Simulation summary

PBEsol on rescaled r²SCAN geometries predicts that H at a vacancy trap on the Al sublattice of AlNi<sub>3</sub> (Pm-3m) (remark: not checked against measurements; run without spin, though r2SCAN would give the crystal moments; run without spin, though it lies lower with spin) has a common logarithm of the vacancy content per matrix atom that puts half of the H in H–vacancy complexes at 100 °C of -6.5, a common logarithm of the vacancy content per matrix atom that puts half of the H in H–vacancy complexes at 400 °C of -4.5 and a common logarithm of the vacancy content per matrix atom that puts half of the H in H–vacancy complexes at 800 °C of -3.6.
r²SCAN+rVV10 on rescaled r²SCAN geometries predicts that H trapped at a vacancy of Sc in Al3Sc (Pm-3m) (remark: not checked against measurements) has a common logarithm of the vacancy content per matrix atom that puts half of the H in H–vacancy complexes at 100 °C of -3.1, a common logarithm of the vacancy content per matrix atom that puts half of the H in H–vacancy complexes at 400 °C of -2.0 and a common logarithm of the vacancy content per matrix atom that puts half of the H in H–vacancy complexes at 800 °C of -1.5.
r²SCAN predicts that H trapped at a vacancy of Si in NiSi (Pnma) (remark: not checked against measurements) has a common logarithm of the vacancy content per matrix atom that puts half of the H in H–vacancy complexes at 100 °C of -17.6, a common logarithm of the vacancy content per matrix atom that puts half of the H in H–vacancy complexes at 400 °C of -9.9 and a common logarithm of the vacancy content per matrix atom that puts half of the H in H–vacancy complexes at 800 °C of -6.3.
RPBE on rescaled r²SCAN geometries gives H at a vacancy trap on the Ti sublattice of AlTiN<sub>2</sub> (I4<sub>1</sub>/amd) (remark: not checked against measurements; the lone vacancy reconstructs, with one Al atom moved from its own site to a site of Ti) a common logarithm of the vacancy content per matrix atom that puts half of the H in H–vacancy complexes at 100 °C of -26.6, a common logarithm of the vacancy content per matrix atom that puts half of the H in H–vacancy complexes at 400 °C of -14.6 and a common logarithm of the vacancy content per matrix atom that puts half of the H in H–vacancy complexes at 800 °C of -9.0.
r²SCAN predicts that H at a vacancy trap on the Al sublattice of Al<sub>2</sub>Pt (Fm-3m) (remark: not checked against measurements) has a common logarithm of the vacancy content per matrix atom that puts half of the H in H–vacancy complexes at 100 °C of -8.9, a common logarithm of the vacancy content per matrix atom that puts half of the H in H–vacancy complexes at 400 °C of -5.1 and a common logarithm of the vacancy content per matrix atom that puts half of the H in H–vacancy complexes at 800 °C of -3.4.